First-principles data

compound & symmetry & theory & remark & bulk elastic modulus [GPa] \\
\hline
TiNbC & P3m1 & SevenNet-l3i5 (machine-learned potential) & doubtful: the cell is unstable against strain in DFT & 131 \\
ordered Sc0.25In0.25Al0.5N & Pm, #6 & MACE-MPA-0+D3(BJ) (machine-learned potential) & - & 155 \\